{"formula": "CuIn₂PS₂", "sg": "I-4m2", "xc": "the study of doping limits (r²SCAN+rVV10, against HSE06's band edges)", "n-type dopability limit below the conduction-band minimum (CBM) [eV]": -0.295, "p-type doping limit above the VBM [eV]": 0.44}
{"formula": "MgMoN₂", "sg": "P6₃/mmc", "xc": "the study of doping limits (r²SCAN, against HSE06's band edges)", "n-type dopability limit below the conduction-band minimum (CBM) [eV]": -0.33, "p-type doping limit above the VBM [eV]": -1.79}
{"formula": "PbSnS₂", "sg": "Pmc2₁", "xc": "the study of doping limits (r²SCAN+rVV10, against HSE06's band edges)", "n-type dopability limit below the conduction-band minimum (CBM) [eV]": -0.02, "p-type doping limit above the VBM [eV]": -0.31}
{"formula": "foordite SnNb₂O₆", "xc": "the study of doping limits (r²SCAN, against HSE06's band edges)", "n-type dopability limit below the conduction-band minimum (CBM) [eV]": 0.32}
{"formula": "MgZn₃O₄", "sg": "Cm", "xc": "the study of doping limits (r²SCAN, against HSE06's band edges)", "n-type dopability limit below the conduction-band minimum (CBM) [eV]": -1.527, "p-type doping limit above the VBM [eV]": 0.24}
{"formula": "BiSbTe3", "sg": "R3m", "xc": "the study of doping limits (r²SCAN+rVV10, against HSE06's band edges)", "n-type dopability limit below the conduction-band minimum (CBM) [eV]": 0.13, "p-type doping limit above the VBM [eV]": -0.31}
{"formula": "Ag₂PdPt₃S₈", "sg": "P2/m", "xc": "the study of doping limits (r²SCAN+rVV10, against HSE06's band edges)", "n-type dopability limit below the conduction-band minimum (CBM) [eV]": -0.52, "p-type doping limit above the VBM [eV]": -0.04}
{"formula": "orthorhombic SrZrO₃", "sg": "Pnma", "xc": "the study of doping limits (r²SCAN, against HSE06's band edges)", "n-type dopability limit below the conduction-band minimum (CBM) [eV]": -0.37}
{"formula": "Ag₄CdGe₂S₇", "sg": "Cc", "xc": "the study of doping limits (r²SCAN+rVV10, against HSE06's band edges)", "n-type dopability limit below the conduction-band minimum (CBM) [eV]": 0.71, "p-type doping limit above the VBM [eV]": 0.50}
{"formula": "HgIn₂SiAs₄", "sg": "I-42m", "xc": "the study of doping limits (r²SCAN, against HSE06's band edges)", "n-type dopability limit below the conduction-band minimum (CBM) [eV]": -0.551, "p-type doping limit above the VBM [eV]": 0.37}
{"formula": "Be₂GeSiP₄", "sg": "I-4", "xc": "the study of doping limits (r²SCAN, against HSE06's band edges)", "n-type dopability limit below the conduction-band minimum (CBM) [eV]": -0.36, "p-type doping limit above the VBM [eV]": -0.08}
{"formula": "Cu₂InAlS₄", "sg": "I-4", "xc": "the study of doping limits (r²SCAN, against HSE06's band edges)", "n-type dopability limit below the conduction-band minimum (CBM) [eV]": 0.48, "p-type doping limit above the VBM [eV]": -0.09, "doping limit (lesser of n-type and p-type) [eV]": -0.09}